Simulation summary

[revPBE+D3(BJ)] cubic ordered Sn0.25Si0.75C (space group No. 215), Al incorporated on the Sn sublattice (Al(Sn)), substituted fraction x = 1/8: largest spin moment on one atom = 0.034 μB
[PW91] rhombohedral K4ZnAs2 (space group No. 166), neutral K-site vacancy (V(K)) (10-fold site), cell size N_atoms = 28: largest spin moment on one atom = 0.127 μB
[rSCAN] wurtzite AlN (space group No. 186), C incorporated on the N sublattice (C(N)), +0.75% biaxial strain in the (0001) plane, 1/18 doping: largest spin moment on one atom = 0.312 μB
[GGA-PBEsol] (001) tetragonal VCr2O6 surface (space group No. 136), 8.6 Å thick film: largest spin moment on one atom = 2.169 μB
[GGA-PBEsol] (010) monoclinic Li2MnO2F surface (space group No. 9), 4.4 Å thick film: largest spin moment on one atom = 2.827 μB
[DFT-LDA] (11-20) trigonal CdMnTe2 surface (space group No. 164), 4.1 Å thick film: largest spin moment on one atom = 4.208 μB
[WC] Fe2PCl, two-dimensional (2D) nanosheet (remark: doubtful: differences from other cells or methods may come from unequal k-meshes, smearings or other settings): largest spin moment on one atom = 2.061 μB
[GGA-PBE] (11-20) rhombohedral CuCrSe2 surface (space group No. 160), 7.3 Å thick film: largest spin moment on one atom = 3.466 μB
[MS2] orthorhombic LiLa4AuO8 (space group No. 65), Ba incorporated on the La sublattice (Ba(La)) (site 2 of 2), substituted fraction x = 1/8: largest spin moment on one atom = 0.068 μB
[optB88-vdW] trigonal Ga15FeSe16 (space group No. 156): largest spin moment on one atom = 2.886 μB
[r²SCAN+rVV10] rhombohedral MnS (space group No. 166): largest spin moment on one atom = 4.332 μB [measured: MnS (α, Fm-3m): ordered moment 5 μB (for Mn, 4.2 K)]
[WC] M'-type YTaO4, neutral Ta-site vacancy (V(Ta)), cell size N_atoms = 24: largest spin moment on one atom = 0.830 μB
[HSE06 hybrid DFT] (100) tetragonal FeTa2O6 surface (space group No. 136), 7.2 Å thick film: largest spin moment on one atom = 3.700 μB
[GGA-PBEsol] (100) tetragonal Sr2FeO3Cl surface (space group No. 129), 9.7 Å thick film (remark: not the ground state; doubtful: differences from other cells or methods may come from unequal k-meshes, smearings or other settings): largest spin moment on one atom = 3.356 μB
[rev-vdW-DF2] trigonal CrPCl (space group No. 156), two-dimensional (2D) nanosheet, 4-layer slab: largest spin moment on one atom = 2.357 μB
[vdW-DF-C09] TiBrCl (space group P4/nmm), (100) surface, 11.0 Å film: largest spin moment on one atom = 1.926 μB